1. clean NiSi(010) (Pnma setting, b the shortest axis), I atom (bonded to 2 Ni of the surface) of reacted SiH2I2 (split into SiH2 (on Ni and Si), I (on Ni) and I (on Si)), adsorbed at a surface density of 0.89 × 10¹⁴ per cm²: r2SCAN ΔSCF on r2SCAN+rVV10 geometries (remark: its lab check passed, but had no case like this; the thin slab distorts; the surface is metastable, as it has a lower form; other products may be lower) I 3d5/2 binding energy (referenced to the Fermi level, calibrated to one measured line) 619.25 eV
2. gallium phosphide (GaP) [#186], I1 stacking fault on (0001), spacing between periodic images d = 48 Å: HSE06 on r2SCAN geometries calculated band gap of the unfaulted crystal 2.179 eV
3. H at a subsurface interstitial site of Mo(110), 10.7 H/nm² adlayer (6 per cell), weakest-bound atom placed in its most stable position 2.15 to 4.3 Å beneath the surface, all others adsorbed: BEEF-vdW on rescaled rev-vdW-DF2 geometries (remark: the same calculation in rev-vdW-DF2 missed its lab check on pure metals) energy relative to adsorbed H 1.25 eV
4. diamond cubic Si [Fd-3m], C on Si's site next to interstitial Co, charge 0, spin 1/2, about C2v symmetry, nucleus: Si with 4 Si at 2.33 to 2.40 Å and 1 Co at 2.34 Å, 2.34 Å from the atom with the most spin, mean of 2 alike: r2SCAN on HSE06 geometries (remark: the isotropic part lacks core polarization) Fermi-contact hyperfine coupling a for silicon-29 -11.7 MHz, anisotropic ²⁹Si hyperfine constant b (A∥ = a + 2b) -5.00 MHz
5. a-In–Ga–Zn–O with cation ratio In:Ga:Zn = 1:3:2, Zn atom (bonded to 4 O; 3.31 Å from the defect) at an O vacancy holding two H (charge 0; as two H on metals; the missing O was bonded to 2 Ga and 1 Zn; nearest metals Ga at 1.9 Å, Ga at 2.0 Å, Zn at 2.2 Å, Ga at 3.1 Å and Ga at 3.2 Å): LAK on r2SCAN geometries (remark: such values missed their lab check; a learned potential made the glass) ⁶⁷Zn quadrupolar coupling constant C_Q -17.9 MHz
6. fifth intermediate in the aqueous cleavage of the Si-N bond of Si(OSiH3)(NH2)2-NHSiH3 (a cluster model of silicon oxynitride) by water (helped by H3PO4), 3 further explicit waters, etchant at 1 mol/L, associative path; at this point: adduct: B3LYP-D4/C-PCM length of the Si–N bond to the leaving group 1.726 Å
7. amorphous Si3N4 with 4.3 NH2 and 4.3 NH per nm², carrying the product of N-H* + Ru(C6H6)(chd) → N-Ru(C6H6)(chd·H)*, reaction Ru(C6H6)(chd·H)* + H2 → Ru(chd·H)(H2)* + C6H6 (with the co-reactant's H-H bond parted), 1.16 nm² cell: optB88-vdW//r2SCAN+rVV10 (remark: not checked against measurements; a lower path may exist; its edge-sharing tetrahedra may be unusually reactive; one patch of a glass that a learned potential made; the precursor's own reaction is doubtful; the slab has a lower form) activation barrier from the adsorbed state 0.48 eV, transition-state energy relative to the separated reactants 0.31 eV
8. decomposition of surface-bound SiBr₂(CH₃)₂ to surface-bound SiBr(CH₃)₂ and bromine adatom on W(110): r2SCAN+rVV10//rev-vdW-DF2 (remark: the same calculation in rev-vdW-DF2 missed its lab check; the barrier may be too low, as DFT didn't follow the whole path) Ea from the adsorbed reactant 0.29 eV, transition-state energy relative to the gas-phase reactant -0.76 eV
9. a free-standing (100) film of 6 cation layers cut from brookite (Pbca) TiO2, indexed on a 9.2 × 5.4 × 5.1 Å cell, with 1 HF taken up on each face per 28 Å² cell: one-shot HSE06 on r2SCAN+rVV10 orbitals and geometries (remark: not checked against measurements; sensitive to the arrangement of H) ionization energy shift with respect to the bare film (referenced to the bulk band edge, average of both faces) 0.17 eV
10. clean TiN(100) vs. a-Al₂O₃ with 7.2 OH/nm², initial uptake of bis(tert-butylimido)bis(dimethylamido)molybdenum after the inhibitor pyridine (100 Pa; a full layer wherever it stays), P_prec = 10 Pa: transition-state theory on optB88-vdW//r2SCAN+rVV10 (no better than guessing on published processes) (remark: r2SCAN+rVV10 missed its lab check on sticking probabilities; first steps on ideal surfaces, not a film's selectivity; one patch of a glass that a learned potential made; the slab has a lower form; this approach missed its lab check on selectivity; uptake on TiN(100) may be too low) log10 of the uptake rate on TiN(100) over that on Al₂O₃ at 150 °C -50.0, log10 of the uptake rate on TiN(100) over that on Al₂O₃ at 250 °C -42.6, log10 of the uptake rate on TiN(100) over that on Al₂O₃ at 350 °C -37.3
11. La,Ta-codoped polar orthorhombic Hf₀.₅Zr₀.₅O₂ (Pca2₁) with 12.5% La and 12.5% Ta on the cation sites, stress-free, Hf₁₂Zr₁₂La₄Ta₄O₆₄ SQS supercell, one configuration: DFT-PBEsol (remark: the polar phase is strongly distorted) average low-frequency dielectric constant at constant strain 42.1, long-axis (a) static dielectric constant, strain-clamped 25.2, ε22^S (static) 40.3, static dielectric constant along the polar c axis at fixed strain 60.9
12. t-ZrO₂:Sr (P42/nmc) with 3.12% Sr on the cation sublattice and 1.56% charge-compensating V_O on the O sublattice, stress-free, Zr₃₁SrO₆₃ SQS supercell, one configuration: DFT (r2SCAN) (remark: not checked against measurements) mean optical dielectric constant 5.01
13. wurtzite GaN [#186], interstitial Pt atom (Ptᵢ), charge state +2: DFT (r2SCAN) (remark: such values missed their lab check, which had only other elements) mean initial-state Ga 2p binding energy shift of 2 atoms at 2.3 Å from the defect centre, relative to the pristine crystal 1.68 eV, initial-state chemical shift of the gallium 2p binding energy for one atom 2.6 Å from the centre of the defect, referenced to the perfect lattice 0.81 eV, initial-state chemical shift of the gallium 2p binding energy for one atom 2.7 Å from the centre of the defect, referenced to the perfect lattice 1.15 eV, mean initial-state Ga 2p binding energy shift of 2 atoms at 2.9 Å from the defect centre, relative to the pristine crystal 0.83 eV, initial-state chemical shift of the gallium 2p binding energy for one atom 3.5 Å from the centre of the defect, referenced to the perfect lattice 0.69 eV, initial-state chemical shift of the gallium 2p binding energy for one atom 4.1 Å from the centre of the defect, referenced to the perfect lattice 0.99 eV
14. α-quartz SiO2 [P3221], Ge on Si's site next to a vacancy of O, charge -1, spin 1/2, about C1 symmetry, nucleus: O with 1 Si at 1.58 Å and 1 Ge at 1.84 Å, 1.84 Å from the atom with the most spin: hybrid DFT (HSE06) (remark: a lower, rearranged state exists) atomic p spin population ρp (PAW sphere) 0.015 electrons
15. Ru(0001) with a quarter monolayer of atomic oxygen adsorbed at hcp hollows in a (2×2) arrangement, C atom (bonded to 3 H and N; one of 2 alike) of intact adsorbed 1,3-dimethylimidazol-2-ylidene, adsorbed at a surface density of 0.99 × 10¹⁴ per cm²: r2SCAN ΔSCF on r2SCAN+rVV10 geometries (remark: not checked against measurements; a bond of the surface opens) core-level C 1s binding-energy shift (relative to C bonded to 3 H and N in gaseous IMe, after adding the adsorbate-free surface's work function) -0.32 eV, initial-state part of the C 1s shift (relative to C bonded to 3 H and N in gaseous IMe, after adding the adsorbate-free surface's work function) 1.98 eV, final-state (screening) part of the C 1s shift (relative to C bonded to 3 H and N in gaseous IMe, after adding the adsorbate-free surface's work function) -2.30 eV
16. amorphous InGaZnO4 of low density (5.24 g/cm³), In atom (with a share of the trapped electrons; neighbours O at 2.12, 2.15 and 2.23 Å; nearest metal Ga at 2.72 Å; 3.9 Å from the defect) at an O vacancy holding one H (charge -1; as H on metal; the missing O was bonded to 2 In and 1 Ga; nearest metals Ga at 1.8 Å, In at 2.2 Å, In at 2.5 Å, Ga at 3.2 Å and In at 3.5 Å): LAK on r2SCAN geometries (remark: such values missed their lab check, which had only other elements; a learned potential made the glass; metals trap two of the electrons, and in HSE06 such forms are almost never as stable as charge +1; includes a lasting rearrangement of the glass) ¹¹⁵In NMR quadrupolar coupling parameter C_Q -319 MHz, electric-field-gradient (EFG) asymmetry η 0.68
17. Si2N2O [Cmc21], vacancy of Si next to interstitial H, charge -2, spin 1/2, about C1 symmetry, nucleus: Si with 1 O at 1.62 Å and 3 N at 1.69 to 1.75 Å, 1.69 Å from the atom with the most spin: DD-PBE0 on HSE06 geometries (remark: the isotropic part lacks core polarization) Fermi-contact hyperfine coupling a for silicon-29 37.0 MHz, anisotropic ²⁹Si hyperfine constant b (A∥ = a + 2b) -2.02 MHz
18. fcc Rh(111) / D022 Al3Ti(112) junction, bottom-up sequence, lattice matching 13:3 (surface cells), largest strain 2.2%, in-plane rotation of close-packed rows 21° per successive crystal: DFT (r2SCAN) (remark: this method missed its lab check; an idealized interface; it has moments that may be an artifact) Wad (Al₃Ti on Rh) 4.34 J m-2
19. superlattice of alternating rutile TiO₂ and ZrO₂ layers in the (100) orientation, 1 and 1 cation planes in turn, stress-free, space group Cmc21: r2SCAN+rVV10 (remark: not checked against measurements) O contribution to the valence band maximum 0.99, Ti weight at the conduction band minimum (CBM) 0.80, Zr weight at the conduction band minimum (CBM) 0.13, O weight at the conduction band minimum (CBM) 0.07
20. Zr-site Ti in free-standing 1T-ZrS₂ single layer: hybrid DFT (HSE06) (remark: the defect holds the carrier little better than the perfect sheet does; no stable state was found at the charge between them; a charge is only barely stable; such values missed their lab check) charge-state transition level (2+/0) referenced to the VBM 0.10 eV, charge-state transition level (2+/0) under the CBM 1.95 eV, vacuum-referenced (+2/0) charge transition level -7.01 eV
21. a free-standing (100) film of 6 cation layers cut from monoclinic (P21/c) ZrO2, with 2 HF taken up on each face per 28 Å² cell: one-shot HSE06 on r2SCAN+rVV10 orbitals and geometries (remark: not checked against measurements; sensitive to the arrangement of H) ionization energy shift with respect to the bare film (referenced to the bulk band edge, average of both faces) 0.15 eV
22. the gas-phase ion-pair formation e⁻ + AlMe3(SMe2) → AlMe3⁻ + Me2S⁺ + e⁻: ωB97M-V//ωB97X-D3(BJ) (remark: not checked against measurements) thermodynamic energy threshold E_thr at 0 K 9.47 eV
23. clean amorphous HfO₂, tetrakis(dimethylamido)hafnium adsorbed, 1.19 nm² slab cell, gas phase at 10 Pa: transition-state theory on rev-vdW-DF2//r2SCAN+rVV10 (remark: this method missed its lab check on desorption; one patch of a glass that a learned potential made; the adsorbed molecule has a nearly broken bond) log10 of the equilibrium fractional coverage by the intact molecule at 250 °C, ignoring reactions 0.0
24. Ge in place of one Si atom 0.6 Å below the Si-terminated hexagonal MoSi2(10-11) surface: rev-vdW-DF2 (remark: this method missed its lab check on pure metals) substitution energy E_sub (Ge on the Si site, elemental solid reference states) -0.07 eV, segregation energy ΔE_seg referenced to a like site 4.5 Å beneath the surface (negative values favour this site) -0.70 eV
25. gas-phase dissociation GeEtCl⁺ → GeEt⁺ + Cl: ωB97M-V//ωB97X-D3(BJ) (remark: not checked against measurements) dissociation energy D_0 2.46 eV
26. the gas-phase silylation Ta(CH3)3Cl2 + SiH4 → Ta(SiH3)(CH3)3Cl + HCl: r2SCAN-D4//ωB97X-D3(BJ) (remark: not checked against measurements) ΔH_rxn at 298 K 184.5 kJ/mol
27. gas-phase silyl group transfer between TiCl₄ and SiHCl₃ producing Ti(SiCl₃)Cl₃ and HCl: transition-state theory with Eckart tunneling on PW6B95-D3(BJ)//ωB97X-D3(BJ) (remark: not checked against measurements) base-10 logarithm of the limiting high-pressure rate constant k∞ in cm³ molecule⁻¹ s⁻¹ at 100 °C -41.0, base-10 logarithm of the limiting high-pressure rate constant k∞ in cm³ molecule⁻¹ s⁻¹ at 200 °C -35.3, base-10 logarithm of the limiting high-pressure rate constant k∞ in cm³ molecule⁻¹ s⁻¹ at 300 °C -31.5, base-10 logarithm of the limiting high-pressure rate constant k∞ in cm³ molecule⁻¹ s⁻¹ at 400 °C -28.9
28. gaseous Rh(iPr-amd)(CO)2, name: dicarbonyl(N,N'-diisopropylacetamidinato)rhodium: ωB97M-V//ωB97X-D3(BJ) (remark: not checked against measurements) ionisation energy (vertical) 7.38 eV, adiabatic ionization energy 7.03 eV, adiabatic electron affinity EA_ad 0.31 eV, vertical electron detachment energy of the anion 1.28 eV
29. cyclo[CH₂CH₂CH₂CHCH]* → cyclo[CH₂CH₂CHCHCH]* + H* on Al/Rh-terminated RhAl(110): optB88-vdW//rev-vdW-DF2 (remark: not checked against measurements) reaction energy for separately adsorbed reactants and products 0.21 eV
30. Ag_Al at the Σ5 (310)[001] STGB of CsCl-type NiAl, 0.78 nm² per solute atom: RPBE (remark: not checked against measurements) Rice-Wang ΔW_sep per solute, no solute migration to a better surface site after cleavage (< 0 embrittling) 0.04 eV
31. isolated neutral Ca–Ta diatomic system, lowest-energy state found, zero impact parameter, as a function of c.m. collision energy: scalar-relativistic Hartree-Fock (remark: not checked against measurements; lacks spin-orbit coupling, which matters here) r_min at 3 eV 2.090 Å, r_min at 10 eV 1.712 Å, r_min at 30 eV 1.407 Å, r_min at 100 eV 1.096 Å
32. a Si dangling bond (backed by one Ge, one O and one Si) near the interface of SiO2 on Si0.5Ge0.5(001) strained to Si, 0.7 Å into the Si0.5Ge0.5 from interface 2, total charge +1, reaction: among the atoms of Si-H + H in a bond of the channel, a step that breaks Si-H and Si-H and forms Si-Si and H-H: DFT (r2SCAN) (remark: one path at one site in one model; a more direct path may be much lower; the same calculation in HSE06 missed its lab check) forward activation energy 0.92 eV, activation energy of the reverse reaction 0.50 eV